Computed values

Formula; Case; Method; Remark; E_c (intrinsic, max. path slope, forward) [MV/cm]; Backward-switching intrinsic E_c, from the steepest gradient of the energy–polarization path [MV/cm]
wurtzite ZnO alloyed with Mg at 66.7% of the cation sites; (0001)-oriented film at +1% epitaxial strain, biaxial, one Mg32Zn16O48 special quasirandom structure, uniform switching through the hexagonal layered (h-BN-type) phase; r2SCAN+rVV10; "this method missed its lab check; real films switch at far lower fields"; 12.7; 12.7
polar Pca2₁ Hf0.5Zr0.5O2 containing Sb on 6.25% of cation sites together with compensating O-site vacancies on 1.56% of O sites; 0 GPa, one Hf15Zr15Sb2O63 quasirandom supercell, spatially uniform +P to −P switching, tetragonal pathway; LDA; "the same calculation in r2SCAN+rVV10 missed its lab check; the tetragonal structure is distorted; real films switch at far lower fields"; 17.4; 6.5
polar o-HfO2 co-doped with cation-site V (6.25%) and anion-site N (3.12%); zero stress, single Hf30V2O62N2 SQS, homogeneous polarization switching via Pbcm, O ions crossing the cation planes; r2SCAN; "the same calculation in r2SCAN+rVV10 missed its lab check; real films switch at far lower fields"; 17.4; 17.3
polar orthorhombic (Pca2_1) Hf0.5Zr0.5O2, Ge on 6.25% of cation sites, uncompensated O vacancies on 1.56% of O sites; at zero stress, one Hf15Zr15Ge2O63 SQS realization, spatially uniform switching, roles of polar and spacer layers exchanged; r2SCAN; "the same calculation in r2SCAN+rVV10 missed its lab check; another path to the same state is lower; real films switch at far lower fields"; 11.0; 13.5
polar Pca2₁ HfO2 containing Al on 6.25% of cation sites together with compensating O-site vacancies on 1.56% of O sites; (001) thin film, in-plane biaxial strain -2%, one Hf30Al2O63 quasirandom supercell, homogeneous ferroelectric switching along the Pbcm path in which O²⁻ penetrates the cation planes; r2SCAN; "the same calculation in r2SCAN+rVV10 missed its lab check; real films switch at far lower fields"; 18.6; 15.4
In,Nb-codoped polar orthorhombic HfO2 (Pca2₁) with 6.25% In and 6.25% Nb on the cation sites; at zero stress, one Hf28In2Nb2O64 SQS realization, spatially uniform switching, roles of polar and spacer layers exchanged; r2SCAN+rVV10; "this method missed its lab check; real films switch at far lower fields"; 14.4; 14.5
Hf0.5Zr0.5O2 (polar orthorhombic, Pca2_1) co-doped with Gd on 12.5% and Si on 6.25% of cation sites, with charge-compensating vacancies on 3.12% of the O sublattice; zero stress, single Hf13Zr13Gd4Si2O62 SQS, homogeneous polarization switching via Pbcm, O ions crossing the cation planes; PBEsol; "the same calculation in r2SCAN+rVV10 missed its lab check; a more distorted form of the stress-free polar phase is lower; real films switch at far lower fields"; 21.7; 27.2
Hf0.5Zr0.5O2 (polar orthorhombic, Pca2_1) co-doped with Y on 6.25% and Sc on 6.25% of cation sites, with charge-compensating vacancies on 3.12% of the O sublattice; 0 GPa, one Hf14Zr14Y2Sc2O62 quasirandom supercell, spatially uniform +P to −P switching, tetragonal pathway; r2SCAN+rVV10; "this method missed its lab check; the polar phase is strongly distorted; probably an upper bound; real films switch at far lower fields"; 6.4; 4.5
polar orthorhombic (Pca21) HfO2 with Sn on 12.5% of the cation sites; stress-free, one quasi-random Hf28Sn4O64 cell, uniform polarization reversal with oxygen crossing the cation planes, through Pbcm; LDA; "the same calculation in r2SCAN+rVV10 missed its lab check; real films switch at far lower fields"; 17.3; 17.3
polar orthorhombic (Pca21) ZrO2 with Ge on 6.25% of the cation sites; (001) film at -2% biaxial strain, one quasi-random Zr30Ge2O64 cell, uniform polarization reversal through the tetragonal structure; r2SCAN+rVV10; "this method missed its lab check; real films switch at far lower fields"; 12.2; 9.8
HfO2 (polar orthorhombic, Pca2_1) co-doped with La on 3.12% and Gd on 3.12% of cation sites, with charge-compensating vacancies on 1.56% of the O sublattice; at zero stress, one Hf30LaGdO63 SQS realization, spatially uniform switching, roles of polar and spacer layers exchanged; r2SCAN; "the same calculation in r2SCAN+rVV10 missed its lab check; another path to the same state is lower; real films switch at far lower fields"; 13.4; 11.8
wurtzite Ga0.75Sc0.25N alloyed with La at 8.33% of the cation sites; fully relaxed, one Ga32Sc12La4N48 SQS, uniform switching through the layered hexagonal (P6_3/mmc) structure; LDA; "the same calculation in r2SCAN+rVV10 missed its lab check; real films switch at far lower fields"; 22.7; 22.8
polar Pca2₁ HfO2 containing Fe on 18.8% of cation sites together with compensating O-site vacancies on 4.69% of O sites; zero stress, single Hf26Fe6O61 SQS, homogeneous polarization switching via Pbcm, O ions crossing the cation planes; r2SCAN+rVV10; "this method missed its lab check; an electronic state is unsure; real films switch at far lower fields"; 19.4; 22.3
polar Pca2₁ HfO2 containing Be on 6.25% of cation sites together with compensating O-site vacancies on 3.12% of O sites; 0 GPa, one Hf30Be2O62 quasirandom supercell, spatially uniform +P to −P switching, tetragonal pathway; r2SCAN; "the same calculation in r2SCAN+rVV10 missed its lab check; the tetragonal structure is distorted; real films switch at far lower fields"; 36.2; 15.9
wz-GaN with Si and compensating vacancies on 12.5% and 4.17% of the cation lattice sites, respectively; fully relaxed, one Ga40Si6N48 SQS, uniform switching through the layered hexagonal (P6_3/mmc) structure; PBEsol; "the same calculation in r2SCAN+rVV10 missed its lab check; real films switch at far lower fields"; 38.0; 36.5
polar orthorhombic (Pca21) ZrO2 with Si on 3.12% of the cation sites and uncompensated vacancies on 1.56% of the O sites; stress-free, one quasi-random Zr31SiO63 cell, uniform polarization reversal with oxygen crossing the cation planes, through Pbcm; PBEsol; "the same calculation in r2SCAN+rVV10 missed its lab check; real films switch at far lower fields"; 15.2; 15.5
polar o-ZrO2 co-doped with cation-site Sc (3.12%) and anion-site F (1.56%); at zero stress, one Zr31ScO63F SQS realization, spatially uniform switching, roles of polar and spacer layers exchanged; r2SCAN; "the same calculation in r2SCAN+rVV10 missed its lab check; another path to the same state is lower; real films switch at far lower fields"; 14.4; 11.8
wurtzite GaN co-doped with Zn (16.7% of cation sites) and Hf (16.7% of cation sites); fully relaxed, one Ga32Zn8Hf8N48 SQS, uniform switching through the layered hexagonal (P6_3/mmc) structure; r2SCAN+rVV10; "this method missed its lab check; real films switch at far lower fields"; 24.2; 25.2
polar orthorhombic (Pca21) HfO2 with Zr on 25% of the cation sites, with the dopants filling adjacent cation planes in turn, normal to the polar phase's b axis; stress-free, Hf24Zr8O64 cell, uniform polarization reversal with oxygen crossing the cation planes, through Pbcm; r2SCAN; "the same calculation in r2SCAN+rVV10 missed its lab check; real films switch at far lower fields"; 17.4; 17.5
Hf0.5Zr0.5O2 (polar orthorhombic, Pca2_1) co-doped with Y on 12.5% and Ce on 6.25% of cation sites, with charge-compensating vacancies on 3.12% of the O sublattice; zero stress, single Hf13Zr13Y4Ce2O62 SQS, homogeneous polarization switching via Pbcm, O ions crossing the cation planes; r2SCAN; "the same calculation in r2SCAN+rVV10 missed its lab check; the polar phase is strongly distorted; a more distorted form of the stress-free polar phase is lower; real films switch at far lower fields"; 28.2; 21.4
polar orthorhombic (Pca21) ZrO2 with Mg on 3.12% of the cation sites and compensating vacancies on 1.56% of the O sites; (001) film at -3% biaxial strain, one quasi-random Zr31MgO63 cell, uniform polarization reversal with the polar and spacer layers swapping roles; r2SCAN+rVV10; "this method missed its lab check; real films switch at far lower fields"; 11.3; 8.3
Al,Ta-codoped polar orthorhombic HfO2 (Pca2₁) with 6.25% Al and 6.25% Ta on the cation sites; zero stress, single Hf28Al2Ta2O64 SQS, homogeneous polarization switching via Pbcm, O ions crossing the cation planes; PBEsol; "the same calculation in r2SCAN+rVV10 missed its lab check; real films switch at far lower fields"; 16.8; 16.1
wurtzite AlN alloyed with In at 16.7% of the cation sites; fully relaxed, one Al40In8N48 SQS, uniform switching through the layered hexagonal (P6_3/mmc) structure; r2SCAN+rVV10; "this method missed its lab check; real films switch at far lower fields"; 36.1; 36.0
polar orthorhombic HfO2 with Ti substituting for 9.38% of the cations; at zero stress, one Hf29Ti3O64 SQS realization, spatially uniform switching, roles of polar and spacer layers exchanged; r2SCAN+rVV10; "this method missed its lab check; real films switch at far lower fields"; 11.6; 11.8
HfO2 (polar orthorhombic, Pca2_1) co-doped with Al on 12.5% and Ce on 6.25% of cation sites, with charge-compensating vacancies on 3.12% of the O sublattice; zero stress, single Hf26Al4Ce2O62 SQS, homogeneous polarization switching via Pbcm, O ions crossing the cation planes; r2SCAN; "the same calculation in r2SCAN+rVV10 missed its lab check; real films switch at far lower fields"; 19.1; 18.3
polar orthorhombic (Pca21) Hf0.5Zr0.5O2 with Gd on 6.25% of the cation sites, Ce on 3.12% of the cation sites and compensating vacancies on 1.56% of the O sites; stress-free, one quasi-random Zr15Hf14Gd2CeO63 cell, uniform polarization reversal with the polar and spacer layers swapping roles; r2SCAN; "the same calculation in r2SCAN+rVV10 missed its lab check; real films switch at far lower fields"; 10.1; 6.6
polar Pca2₁ ZrO2 containing Ca on 3.12% of cation sites together with compensating O-site vacancies on 1.56% of O sites; 0 GPa, one Zr31CaO63 quasirandom supercell, spatially uniform +P to −P switching, tetragonal pathway; LDA; "the same calculation in r2SCAN+rVV10 missed its lab check; real films switch at far lower fields"; 7.3; 7.2
polar Pca2₁ Hf0.5Zr0.5O2 containing Sc on 6.25% of cation sites together with compensating O-site vacancies on 1.56% of O sites; Hf15Zr15Sc2O63 SQS (one configuration), (001) film strained biaxially by -3%, collective polarization reversal with role reversal of polar and spacer layers; LDA; "the same calculation in r2SCAN+rVV10 missed its lab check; real films switch at far lower fields"; 12.2; 9.8
polar o-HfO2 co-doped with cation-site La (12.5%) and anion-site F (6.25%); at zero stress, one Hf28La4O60F4 SQS realization, spatially uniform switching, roles of polar and spacer layers exchanged; r2SCAN; "the same calculation in r2SCAN+rVV10 missed its lab check; another path to the same state is lower; real films switch at far lower fields"; 11.8; 9.0
polar Pca2₁ HfO2 containing Ca on 3.12% of cation sites together with compensating O-site vacancies on 1.56% of O sites; Hf31CaO63 SQS (one configuration), (001) film strained biaxially by -2%, collective polarization reversal with role reversal of polar and spacer layers; LDA; "the same calculation in r2SCAN+rVV10 missed its lab check; real films switch at far lower fields"; 14.1; 13.9
wurtzite GaN co-doped with Ca (16.7% of cation sites) and Zr (16.7% of cation sites); fully relaxed, one Ga32Ca8Zr8N48 SQS, uniform switching through the layered hexagonal (P6_3/mmc) structure; PBEsol; "the same calculation in r2SCAN+rVV10 missed its lab check; real films switch at far lower fields"; 19.8; 20.1
polar orthorhombic (Pca21) Hf0.5Zr0.5O2 with Ti on 6.25% of the cation sites; (111) film at +1% biaxial strain, one quasi-random Hf15Zr15Ti2O64 cell, uniform polarization reversal through the tetragonal structure; LDA; "the same calculation in r2SCAN+rVV10 missed its lab check; real films switch at far lower fields"; 11.1; 15.3